Calculated properties

According to DFT-LDA, the ScRu2Bi (110) surface [Fm-3m] (6.8 Å slab) has a WF of 4.0 eV.
At the DFT-LDA level, the VB3 (11-20) surface [R-3m] (5.8 Å slab) shows a WF of 5.1 eV.
At the r²SCAN+rVV10+SOC level, a substitutional Bi impurity at the As site (BiAs) in a sheet of Ni5AsTe2 (1 in every 4 substituted) shows a WF of 4.4 eV.
According to HISS, the FeCo3Ga2 (101) surface [P4/mmm] (10.8 Å slab) has a WF of 4.2 eV.